First-principles data

With r2SCAN+rVV10//rev-vdW-DF2, we obtain for atomic H coadsorbed with acetylacetonate on Ru(0001) (acac preadsorbed at 1.9 per nm²) (1.59 nm² cell, acac: acetylacetonate) (remark: the same calculation in rev-vdW-DF2 missed its lab check on clean surfaces; the clean surface's cell may differ in width) a coverage-induced change in adsorption energy from the clean surface (positive if weaker) of 0.06 eV.
With rev-vdW-DF2, we obtain for NH2 on Cp-precovered Mo(110) (1.7 Cp/nm²) (periodic surface cell of 1.75 square nanometres) (remark: this method missed its lab check on clean surfaces; the clean surface's cell may differ in width) a coverage-induced change in adsorption energy from the clean surface (positive if weaker) of 0.08 eV.
Calculations on H2 adsorbed on Rh(111) precovered with 9.9 O per nm² (1.01 nm² cell) with optB88-vdW//rev-vdW-DF2 (remark: the same calculation in rev-vdW-DF2 missed its lab check on clean surfaces; it may split as it lands; the search may have missed a lower arrangement of the layer; it binds differently on the clean surface) yield a coverage-induced change in adsorption energy from the clean surface (positive if weaker) of 0.29 eV.